Crystal & Space group & System & Method & Remark & Total magnetic moment per atom [μB per atom] \\
\hline
hexagonal SnMn3 & P6_3/mmc, no. 194 & (0001) slab, 8.6 Å thick film & optB86b-vdW & - & 1.7 \\
MnS2 & Pa-3 & - & GGA-PBE & - & 0.3 \\
tetragonal Zn3CoMnBe3 & P-4m2, no. 115 & - & vdW-DF-cx & - & 0.2 \\
hexagonal RhFeSi & P-62m, no. 189 & - & GGA-PBEsol & - & 0.9 \\
orthorhombic CoFe2 & Fmmm, no. 69 & - & DFT-LDA & - & 2.3 \\
monoclinic Ni3Pt2 & C2/m, no. 12 & (001) slab, 8.4 Å thick film & GGA-PBE & - & 0.6 \\
tetragonal MnVN & I4_1md, no. 109 & - & DFT-LDA & - & 0.3 \\
trigonal MnCrTe2 & P-3m1, no. 164 & - & GGA-PBE & - & 1.8 \\
trigonal VPBr & P3m1, no. 156 & freestanding sheet, 3 ML & optB88-vdW & - & 0.3 \\
monoclinic GaGdO3 & C2/m, no. 12 & - & r2SCAN+D3(BJ) & - & 1.4 \\
Fe2CoO3 & - & (001) film, about 13 Å thick, with Sn for the outermost Fe & GGA-PBEsol & - & 1.2 \\
rhombohedral FeTiI6 & R3, no. 146 & freestanding sheet, 2 ML & r2SCAN+rVV10 & doubtful & 0.5 \\
monoclinic Mn2SiGe & P2_1, no. 4 & (100) slab, 9.3 Å thick film & GGA-PBE & - & 0.8 \\
monoclinic VAlSe2Te2 & Pm, no. 6 & freestanding sheet, 2 ML & PBE+D3(BJ) & - & 0.1 \\
NiCuO4 & Imma & - & GGA-PBE & - & 0.1 \\
orthorhombic FeB4 & - & (010) slab, 5.3 Å thick film & GGA-PBEsol & doubtful & 0.1 \\
NiFe & - & (110) film, about 9 Å thick ({100} on the underlying cubic axes), with Cu for the outermost Fe & optB86b-vdW & - & 1.1 \\
rutile VO2 & - & - & revPBE & - & 0.3 \\
tetragonal RuTiSr2O6 & P4/mmm, no. 123 & - & GGA-PBEsol & - & 0.0 \\
L12 PtFe3 & - & (111) slab, 8.5 Å thick film & GGA-PBEsol & - & 2.1 \\
monoclinic Cu3Ni2 & C2/m, no. 12 & (001) slab, 10.6 Å thick film & GGA-PBEsol & - & 0.1 \\
HfVSe4 & P2/m & sheet, 1 layer & GGA-PBEsol & - & 0.2 \\
L12 NiFe3 & - & - & GGA-PBEsol & doubtful & 1.5 \\
monoclinic SbVSe4 & P2/m, no. 10 & freestanding sheet, 1L nanosheet & PBE+D3(BJ) & doubtful: the cell's symmetry or starting geometry may have kept it from a lower structure & 0.1 \\